{"compound": "cubic BaSrZrSnO6", "space_group": "#216", "system": "ε_biax = +0.8% in the (001) plane", "method": "HSE06@PBE", "calculated E_g^dir [eV]": 6.029}
{"compound": "PbSeO3 (lead(II) selenite)", "system": "two-dimensional crystal, isotropic in-plane strain of +1.5%", "method": "PBE0@PBE", "EA [eV]": 1.62}